DFT results

[r²SCAN] MgMo9Zn7Al18Ge in P1: volumetric mass density = 5.80 g/cm^3, E_coh = 3.76 eV/atom, density of states at the Fermi energy = 0.351 per eV per atom
[r²SCAN] half-Heusler TaIrGe: volumetric mass density = 13.82 g/cm^3, E_compound − E_competing phases = -194 meV/atom, E_coh = 6.99 eV/atom
[r²SCAN] cubic NiSn2 intermetallic in No. 225, (110) slab, spin polarization neglected: workfunction = 4.48 eV
[r²SCAN] Ti9Si5Te2 in P42/mcm: volumetric mass density = 5.24 g/cm^3, E_compound − E_competing phases = 278 meV/atom, E_coh = 4.92 eV/atom, density of states at the Fermi energy = 0.65 per eV per atom
[r2SCAN+D4] monoclinic Ra6SbAs2 in No. 12: volumetric mass density = 5.00 g/cm^3
[r2SCAN with the RPA's correction] chalcopyrite CdSiAs2 in I-42d, neutral Cd vacancy: RPA-corrected vacancy formation energy of the least electronegative element = 2.42 eV
[r2SCAN+rVV10] triclinic Hg5Cd12GeSe6S12 in No. 1: E_f = -0.56 eV/atom
[r²SCAN] Hf6N5 in C2/m: V/N = 12.6 Å³/atom
[HSE] trigonal yttrium silver telluride (YAgTe2) in No. 156: computed direct band gap = 2.41 eV
[r2SCAN+rVV10] monoclinic BaLa9As8SeS in No. 8: E_f = -1.95 eV/atom
[r2SCANh] triclinic lanthanum terbium iridium oxide (La16TbIr15O48) in No. 2 (remark: 4f levels left out): computed E_gap = 1.98 eV
[r2SCAN+rVV10] monoclinic magnesium hafnium beryllium boride (Mg3HfBe2B26) in No. 5: E_f = -0.15 eV/atom
[r²SCAN] Fe3AlSi2 in P4/mmm: V/N = 10.5 Å³/atom
[r2SCAN+rVV10] monoclinic YSiTe3 in No. 14: volumetric mass density = 5.50 g/cm^3, E_compound − E_competing phases = 41 meV/atom, E_coh = 4.21 eV/atom
[r2SCAN+U] triclinic NaCa3Mn4HSi8O23 in No. 1, neutral silicon vacancy (V_{Si}), silicon chemical potential at its upper limit: formation enthalpy = 1.72 eV
[GGA-PBEsol] hexagonal zirconium molybdenum gallium boride (Zr3Mo2Ga3B) in No. 193: elastic shear modulus = 102 GPa, E = 254 GPa
[r2SCAN+rVV10] K2NaZn4InF12 in Imm2: volumetric mass density = 4.52 g/cm^3, E_coh = 3.84 eV/atom
[r²SCAN] FeNiP6 in C2/m, (100) surface, no spin: surface energy per unit area = 1.33 J/m²
[r²SCAN] Rh4IrCd2SiB2 in P4/mbm: E_f = -0.46 eV/atom
[r2SCAN+U] tetragonal BaSrLaFe2O6F in No. 129: maximum magnetic moment on an individual atom = 3.85 μ_B, spontaneous magnetization = 0.00 T, energy advantage of parallel spin alignment over the best alternative arrangement = -298 meV per magnetic atom
[r2SCAN+U] triclinic Ca2Cu6FePt7O24 in No. 2 (remark: the magnetic order is undecided): maximum magnetic moment on an individual atom = 3.91 μ_B, spontaneous magnetization = 0.02 T, magnitude of the spin polarisation of the Fermi-level density of states = 35 %, energy advantage of parallel spin alignment over the best alternative arrangement = -6.2 meV per magnetic atom
[r²SCAN] Zr9Be8PbSi8Bi in P-3m1: elongation of the crystal's equilibrium form = 1, area fraction of the dominant facet family in the Wulff shape = 94 %
[r2SCAN+rVV10] tetragonal AgCuZnSnTe4(114) slab in No. 82: surface energy per unit area = 0.51 J/m²
[derived from a search for surface states (r2SCAN)] thortveitite-type indium pyrosilicate: surface-to-bulk band gap ratio (semilocal DFT) = 83 %